We ran DD-PBE0 on HSE06 geometries on Y on Hf's site next to Zr on Hf's site in monoclinic HfO2 (P21/c) (charge +1, spin 1, about C1 symmetry) and found that its N↑ − N↓ summed over all Hf atoms is -0.06 electrons, its N↑ − N↓ summed over all O atoms is 2.06 electrons, its N↑ − N↓ summed over all Y atoms is -0.01 electrons and its N↑ − N↓ summed over all Zr atoms is 0.00 electrons.